* bare Cu2O(111), surface O atom (bonded to 3 Cu, and to Al of the adsorbate; 0.4 Å below the adsorbate-free surface's top heavy atom) beside reacted AlMe2Cl (split into CH3AlCl (on Cu and O) and CH3O (with O from the slab, with no bond to the surface)), coverage 0.81 per nm²: r2SCAN+rVV10 (remark: another termination may be more stable; the surface is metastable, as it has a lower form; other products may be lower) shortest O–Cu bond length 1.87 Å, longest O-Cu bond distance 2.07 Å, distance from surface O to the bonded Al atom of the adsorbate 1.77 Å